Computed values

With DFT (PBEsol), we obtain for ScCdNi4 [F-43m] (+2% uniaxial strain along [001]) a density of states within about 0.2 eV of the Fermi energy of 0.697 states/eV per atom, an E_strained − E_unstrained of 2.724 meV atom⁻¹ and a uniaxial stress σ (positive in tension) of 3.339 GPa.

Calculations on orthorhombic dinickel germanide (Ni2Ge) [Pmmn, orthorhombic] with r2SCAN+rVV10 yield a density of states within about 0.2 eV of the Fermi energy of 0.386 states/eV per atom, an intraband plasma frequency ωp (isotropic average) of 4.160 eV and a direction-averaged ρλ of 14.01 10⁻¹⁶ Ω m².